Computed values

* aqueous equilibrium [Ce(H2O)8]³⁺ + HPO4²⁻ ⇌ [Ce(HPO4)(H2O)8]⁺, ligand, in any protonation state: phosphate: PBE0-D3(BJ)/SMD//B3LYP-D4 with 12 explicit outer waters (remark: the same calculation in ωB97M-V/SMD missed its lab check; the method's mean absolute error on like measurements is 2.2 log units) log10 of the complex formation constant at 25 °C 4.2
* C at the Σ3 (110) twist grain boundary in bcc Mo, 1.19 solute atoms per nm²: PBEsol (remark: the same calculation in r2SCAN missed its lab check) impurity segregation energy at its preferred segregation site, relative to its preferred site in bulk molybdenum (negative if bound) -1.25 eV
* β-gallium sesquioxide in C2/m, Ti_Ga–O_i, in its lowest form at each charge: DD-r²SCAN (remark: not checked against measurements) lowest principal value of the defect elastic dipole, q = -1, Fermi energy at the valence-band maximum (expansion positive) 9.9 eV, median eigenvalue of P_ij for q = -1 and E_F = E_v (positive = lattice expansion) 17.3 eV, largest principal value of the elastic dipole tensor in charge state -1 with the Fermi level at the VBM (positive for lattice expansion) 18.3 eV
* CpH adsorbed on Si-terminated NiSi2(111): optB88-vdW//rev-vdW-DF2 (remark: the same calculation in rev-vdW-DF2 missed its lab check) adsorption energy, with more negative values meaning stronger binding -1.48 eV, reaction energy of formation from gaseous CH4 and gaseous H2 4.49 eV
* alpha-diarsenic tritelluride, Sn_Te, on the 4i site with 3 As neighbours at a mean 2.80 Å: HSE06 (remark: spin-orbit coupling matters here, and is left out; a charge may not be stable; this method missed its lab check) acceptor level (0/1-) above E_v 0.45 eV, acceptor level (0/1-) below E_c 0.31 eV, double acceptor level (1-/2-) above E_v 0.51 eV, double acceptor level (1-/2-) below E_c 0.25 eV
* free-standing ZrO2(111) (cubic P-43m parent phase, thickness of 5 cation layers), with 1 HF taken up on each face per 45 Å² cell: r²SCAN on r²SCAN+rVV10 geometries (remark: not checked against measurements) total energy of the corresponding bulk phase relative to the bulk m-phase (P21/c) 112.2 meV per cation
* gas-phase dissociative electron attachment e⁻ + Ta(NtBu)(NEt2)3 → Ta(NEt2)3⁻ + NtBu: PBE0-D3(BJ)//ωB97X-D3(BJ) (remark: not checked against measurements; the double hybrid and the other functionals disagree) reaction threshold energy from thermochemistry at 0 K 6.25 eV
* the Σ3 (44-5)/(-2-27)[1-10] asymmetric tilt grain boundary in CsCl-type RhAl: r2SCAN (remark: not checked against measurements) grain boundary formation energy 1.049 J/m2, interfacial excess volume per unit area 0.40 Å
* cadmium diffusion along the Σ5 (310)[001] symmetric tilt grain boundary in fcc copper: PBEsol (remark: the same calculation in r2SCAN missed its lab check) excess energy of Cd on a substitutional site over the most favorable Cd configuration there 0.00 eV, energy difference between the substitutional Cd–vacancy pair on Cu sites and the most stable state of Cd there 0.44 eV, interstitial or interstitialcy Cd defect energy, with the most stable Cd state there as zero 0.25 eV
* Al atom inserted into amorphous HfSiO4, charge +3, mean over cells: HSE06 on r²SCAN geometries (remark: not checked against measurements; a learned potential made the glass) energy barrier to migrate 10 Å from the most stable site 3.21 eV
* Co(tmeda)Cl adsorbed on Co/Si-terminated CoSi(100) precovered with 16.6 Si per nm², 1.56 nm² cell, tmeda: tetramethylethylenediamine: rev-vdW-DF2 (remark: an adsorbed state may be short-lived) total net Bader charge summed over the adsorbate atoms -0.55 e, work-function difference between the surface with and without the adsorbate -1.12 eV, largest harmonic frequency of the adsorbed species 3058 cm-1
* gas-phase ligand exchange between MoOCl4 and SiH2Cl2 to form MoH(O)Cl3 and SiHCl3: transition-state theory with Eckart tunneling on ωB97M-V//ωB97X-D3(BJ) (remark: not checked against measurements) log10(k_∞/cm³ molecule⁻¹ s⁻¹) at 100 °C -25.2, log10(k_∞/cm³ molecule⁻¹ s⁻¹) at 200 °C -23.1, log10(k_∞/cm³ molecule⁻¹ s⁻¹) at 300 °C -21.7, log10(k_∞/cm³ molecule⁻¹ s⁻¹) at 400 °C -20.7
* pristine monoclinic HfO2(001), etch step CH3Cl(g) → CH3 (on 1 O) + Cl (on 2 Hf) (CH3Cl breaking its C-Cl bond), 1.06 nm² cell: transition-state theory on rev-vdW-DF2//r²SCAN+rVV10 (remark: not checked against measurements; the surface is metastable, as it has a lower form) common logarithm of the reaction frequency per free site in s⁻¹ at 250 °C, gas supplied at 1 Torr -6.7, common logarithm of the reaction frequency per free site in s⁻¹ at 600 °C, gas supplied at 1 Torr -3.0, log10 of the rate coefficient in s⁻¹ for crossing the activation barrier from the adsorbed state, 25 °C -14.2, log10 of the rate coefficient in s⁻¹ for crossing the activation barrier from the adsorbed state, 250 °C -2.6, log10 of the rate coefficient in s⁻¹ for crossing the activation barrier from the adsorbed state, 600 °C 3.5
* cyclo[CH2CH2CH2CHCH] adsorbed on Si-terminated ZrSi2(021) (axes c < a < b): rev-vdW-DF2 shortest C–Si bond length between adsorbate and surface 1.98 Å, longest C-C bond length in the adsorbate 1.60 Å
* clean W(110) surface, HfI4 adsorbed on a full inhibitor layer of butanethiol (bound by BuSH → C4H9* + S* + ½ H2; 2.7 per nm²), less one molecule per cell,, 1.48 nm² cell, gas at 10 Pa: transition-state theory on rev-vdW-DF2//r²SCAN+rVV10 (remark: not checked against measurements; with estimated vibrations) common logarithm of the fraction of sites occupied by the intact molecule at equilibrium at 250 °C, disregarding reactions 0.0
* H-precovered 4H-SiC(0001) surface with bilayer steps, bare only where the reaction needs open sites, reaction SiHCl(g) → SiHCl* (addition to dangling bonds; one Si atom bonds to the bare site) at a bare C atom at a step's edge, a neighbouring C bears H, 2.62 nm² cell: ωB97M-V//r²SCAN+rVV10 with a CCSD(T) cluster correction (remark: not checked against measurements) ΔE_rxn from the separated reactants to the product -2.44 eV
* reaction MoCl(OH)(g) → Mo(OH)(g) + Cl(g): B2GP-PLYP-D3(BJ)//ωB97X-D3(BJ) (remark: not checked against measurements) BDE(0 K) 4.28 eV
* barium monosilicide in Cmcm, r2SCAN structure, axes c < a < b: HSE06 + Boltzmann transport with a constant mean free path (remark: not checked against measurements) three-axis average of the transverse orbital MR at a field-mean free path product of 100 T nm 2.7 %, three-axis average of the transverse orbital MR at a field-mean free path product of 1000 T nm 120 %, three-axis-averaged longitudinal orbital magnetoresistance at Bλ = 100 T·nm 0.39 %, three-axis-averaged longitudinal orbital magnetoresistance at Bλ = 1000 T·nm 4.7 %
* I-doped stepped Ir(211) (one dopant atom on the Ir site 4.6 Å below the surface): rev-vdW-DF2 (remark: this method missed its lab check on pure metals) substitution energy of I for Ir (I referenced to gas-phase HI minus ½ H2, Ir to solid Ir) 4.42 eV
* interstitial N at the Σ5 (310)[001] symmetric tilt grain boundary in L12 Al3Sc, 0.95 solute atoms per nm²: PBEsol + Landauer transport (remark: the same calculation in r2SCAN missed its lab check on pure metals' clean boundaries; may not be converged) Δγ_GB (specific resistance change from the clean GB) 0.080 fΩ m², RA product 1.84 fΩ m², mean electron reflection probability 51.6 %, Landauer conductance per unit cross-sectional area 0.2812 ×10¹⁵ S/m²
* amorphous In-Zn oxide (In:Zn = 1:3), O atom (bonded to 4 Zn; 4.00 Å from the defect) at interstitial H (charge +1; as a hydroxyl; nearest metals Zn at 2.4 Å, Zn at 2.5 Å, Zn at 2.6 Å, In at 2.7 Å and Zn at 2.8 Å): LAK on r²SCAN geometries (remark: such values missed their lab check; a learned potential made the glass; includes a lasting rearrangement of the glass) C_Q(¹⁷O) 2.78 MHz
* gaseous GaS, name: gallium monosulfide: ωB97X-D3(BJ) Ga–S interatomic distance 2.066 Å
* TiN(111), with a full layer of NH in the places of the next N versus methylated amorphous SiO2 (a model of SiOCH), with 2.8 Si-CH3 and 1.4 OH per nm², initial uptake of bis(ethylcyclopentadienyl)ruthenium with no inhibitor, precursor at 10 Pa: transition-state theory on rev-vdW-DF2//r²SCAN+rVV10 (no better than guessing on published processes) (remark: this method missed its lab check on sticking probabilities; first steps on ideal surfaces, not a film's selectivity; one patch of a glass that a learned potential made; the slab may have a lower form; this approach missed its lab check on selectivity; uptake on NH-covered TiN may be too low; uptake on SiOCH may be too high) log10 of the uptake rate on NH-covered TiN over that on SiOCH (250 °C) -7.3, log10 of the uptake rate on NH-covered TiN over that on SiOCH (350 °C) -6.6
* mono-H-terminated Si(111), one H per top-layer Si, etch step (*Si)SiF3 + HF(g) + NH3(g) → *SiH + NH3(g) + SiF4(g) (HF breaking the last Si-Si back bond, with NH3 as the proton's relay; once the site has reacted with 2 HF), 1.15 nm² cell: HSE06-D3(BJ)//r²SCAN+rVV10 with a ωB97M-V cluster correction (remark: not checked against measurements) combined adsorption energy of the two reactant molecules before reaction (negative = exothermic) -0.84 eV, net reaction energy including product desorption, relative to the separated reactants -1.75 eV, energy change from the separated reactants to the products as adsorbed, desorption not included -2.18 eV, total desorption energy of both volatile products 0.43 eV
* (101) face of alpha-cristobalite SiO2 carrying 4.9 hydroxyls per square nanometre as single silanols, C atom (in C7H11HfN; bonded to 3 H and N; one of 2 alike) of the adsorbed product of the step O-Hf(C5H5)(NMe2)2* + H → O-Hf(C5H5)(NMe2)* + HNMe2 (earlier: HfCp(NMe2)3 binds at O-H and loses NMe2 as HNMe2), coverage 0.61 per nm²: PBEsol ΔSCF on r²SCAN+rVV10 geometries (remark: not checked against measurements; the product may have lower forms) binding-energy shift of the C 1s photoelectron line from that of C with 3 H and one N as bonded neighbours in the gaseous HfCp(NMe2)3 precursor -0.32 eV
* bare TiN(100), tricarbonyl(trimethylenemethane)ruthenium adsorbed on a full inhibitor layer of thiophene (bound by thiophene → C4H3S* + ½ H2; 3.9 per nm²), less one molecule per cell,, 1.78 nm² cell: r²SCAN+rVV10 closest approach of the molecule's O to any surface Ti atom 2.29 Å, height of the precursor's Ru relative to the undisturbed layer's topmost non-H atom -0.5 Å, Bader net charge of the adsorbate -0.09 e
* gaseous Ni(CO)3(CNMe), name: tricarbonyl(methyl isocyanide)nickel: r²SCAN-D4//ωB97X-D3(BJ) (remark: not checked against measurements; the double hybrid and the other functionals disagree; the ion is at best metastable; a dipole-bound anion wouldn't show in this basis) adiabatic electron affinity 0.33 eV
* a-InGaZnO4 (6.9 OH/nm²), surface O atom (bonded to N of the adsorbate; 2.3 Å above the adsorbate-free surface's top heavy atom) beside reacted NF3 (split into FNO (with O from the slab, with no bond to the surface), F (on Ga and Zn) and F (on Ga)), coverage 0.86 per nm²: r²SCAN+rVV10 (remark: one small patch, and a learned potential made the glass; the surface is metastable, as it has a lower form; other products may be lower) interatomic distance of the O-N bond (substrate to adsorbate) 1.10 Å
* amorphous In-Ga-Zn-O (In:Ga:Zn = 10:1:1), O atom (bonded to 3 In and 1 Ga; 3.32 Å from the defect) at an O vacancy (charge +2; the missing O was bonded to 2 In and 1 Ga; nearest metals In at 2.0 Å, In at 2.2 Å, Ga at 2.3 Å, In at 3.6 Å and Zn at 3.8 Å): LAK on r²SCAN geometries (remark: such values missed their lab check; a learned potential made the glass; includes a lasting rearrangement of the glass) C_Q(¹⁷O) 1.23 MHz
* RP-type layered perovskite Sr2TiO4, (001) film clamped to the lattice of SrMoO3, space group Fmm2, the ideal Ruddlesden-Popper cell's axes a ≤ b: r²SCAN+rVV10 (remark: not checked against measurements; functionals disagree on how polar it is) mean polar off-centring of titanium along the a axis 0.032 Å, average polar displacement of Ti along b 0.032 Å, mean polar off-centring of titanium along the c axis 0.000 Å
* monoclinic HfO2(010) between TiN(001) electrodes, added O atom (bonded to 2 Hf at 2.02 to 2.10 Å and 1 Ti at 2.07 Å; 2.1 Å into the monoclinic HfO2(010) from the electrode's outer plane) at interstitial O (2.1 Å into the monoclinic HfO2(010) from the electrode's outer plane) in a stack: LAK ΔSCF on r²SCAN geometries (remark: atoms' shifts narrowly missed their lab check; one small model of the interface; the stack has a lower, rebuilt form; includes a wider rearrangement of the stack; atoms move off their sites; the shift's zero is unsure by a few tenths of an eV) O 1s binding energy shift referenced to the average in defect-free monoclinic HfO2(010) at 3–5.5 Å from the metal -0.76 eV
* aqueous conversion of [CeCl2(H2O)7]⁺ (capped square antiprismatic, doublet) to [CeCl2(H2O)5]⁺ (capped trigonal prismatic, doublet), balanced by liquid water: PBE0-D3(BJ)/SMD//B3LYP-D4 with no outer waters (remark: not checked against measurements) standard-state Gibbs free energy change (25 °C) -2.6 kJ/mol